Calculated properties

Crystal, Case, Method, Remark, Result
Mo_5 adsorbed on pristine rutile TiO2(110), most stable 3D or vertical isomer, r²SCAN+rVV10, the program warned about an electronic state; depends on the slab's thickness, shortest Mo-Mo distance within the cluster 2.44 Å; shortest distance to a surface O atom 2.06 Å; net Bader charge on the cluster 2.59 e; net Hirshfeld spin moment on the cluster 0.0 μB; adhesion energy against the free cluster frozen in this shape (positive if bound) 10.49 eV
"molybdenum cluster (6 atoms) on SiO2 (α-cristobalite, (101) surface, 4.9 Si-CH3 per nm²)", most stable 3D or vertical isomer, r²SCAN+rVV10, -, shortest Mo-Mo distance within the cluster 2.18 Å; shortest distance to a surface H atom 2.17 Å; net Bader charge on the cluster 0.21 e; net Hirshfeld spin moment on the cluster 0.0 μB; adhesion energy against the free cluster frozen in this shape (positive if bound) 1.59 eV
"cluster of 3 molybdenum atoms on the (100) face of silicon (2×1 reconstruction), with one NH2 and one H coadsorbed on every dimer and all NH2 lined up on one side of the row", "minimum-energy geometry found, adsorbate–surface reaction allowed", r²SCAN+rVV10, "an atom lies within the surface; it reacts with the surface, and a lower structure may well be missing", shortest Mo-Mo distance within the cluster 2.37 Å; shortest distance to a surface H atom 1.79 Å; net Hirshfeld spin moment on the cluster 0.0 μB; adhesion energy against the free cluster frozen in this shape (positive if bound) 8.47 eV
a 6-atom Mo cluster on Ru(0001), lowest flat-lying form, r²SCAN+rVV10, -, shortest Mo-Mo distance within the cluster 2.44 Å; shortest distance to a surface Ru atom 2.36 Å; net Bader charge on the cluster 1.70 e; net Hirshfeld spin moment on the cluster 0.7 μB; adhesion energy against the free cluster frozen in this shape (positive if bound) 20.81 eV